First-principles data

- In₃Pd₂ (P-3m1), Pb incorporated on the In sublattice (6-fold site), with 11.1% lead: r2SCAN density of states within about 0.4 eV of the Fermi level 0.280 states/eV per atom
- ordered ZrPtS₀.₅Se₃.₅ (P3m1), Sb incorporated on the Se sublattice (site 3 of 7), sublattice concentration 1/21: optB88-vdW density of states within about 0.4 eV of the Fermi level 0.241 states/eV per atom
- Ca2NbNi3As4 (C222), P substituting for As (site 3 of 3), 1 in 12: TM density of states within about 0.4 eV of the Fermi level 0.492 states/eV per atom
- PbInPd (Ima2): LDA density of states within about 0.4 eV of the Fermi level 0.372 states/eV per atom, energy of mixing from PdIn2 and PdPb2 in the I4/mcm structure 2.074 meV/atom
- Al₄GaAu₃La₂ (C222), Y incorporated on the La sublattice, sublattice concentration 1/6: PBEsol density of states within about 0.4 eV of the Fermi level 0.440 states/eV per atom
- D022 Pd₃V (I4/mmm), Fe incorporated on the vanadium sublattice, sublattice concentration 1/8: HSEsol (remark: doubtful: the cell isn't fully relaxed) density of states within about 0.4 eV of the Fermi level 0.460 states/eV per atom, spin polarisation near the Fermi level 8.67 %, net spin moment of the cell 14.4 μB, largest spin moment on one atom 3.761 μB
- Pt4ZnAu3 (Fmm2): SG4 density of states within about 0.4 eV of the Fermi level 0.763 states/eV per atom, energy of mixing from PtZn and PtAu in the Pmmn structure -18.77 meV/atom
- TiNb3C2P2 (P3m1), Se substituting for P (next to 3 Nb and 3 Ti), 1 in 8: PBEsol density of states within about 0.4 eV of the Fermi level 0.308 states/eV per atom
- Mo₄Nb₃ (R-3): PBEsol density of states within about 0.4 eV of the Fermi level 0.606 states/eV per atom, shear modulus (Hill average) 95.41 GPa, Young's modulus (Hill average) 252.6 GPa, elastic constant C11 358.8 GPa, elastic constant C12 167.6 GPa, elastic constant C13 189.8 GPa
- tantalum disilicide (P3₂12), Co incorporated on the Ta sublattice, sublattice concentration 1/9: r2SCAN density of states within about 0.4 eV of the Fermi level 0.302 states/eV per atom
- NiRu₂Mo (P4/mmm), Pd incorporated on the Ni sublattice, sublattice concentration 1/8: HSE06 density of states within about 0.4 eV of the Fermi level 0.472 states/eV per atom
- AlPt₃ (P4/mbm), vanadium incorporated on the Pt sublattice (site 1 of 3), sublattice concentration 1/24: PBEsol (remark: doubtful: the cell's symmetry or starting geometry may have kept it from a lower structure) density of states within about 0.4 eV of the Fermi level 0.561 states/eV per atom, spin polarisation near the Fermi level 13.15 %, net spin moment of the cell 0.673 μB, largest spin moment on one atom 0.803 μB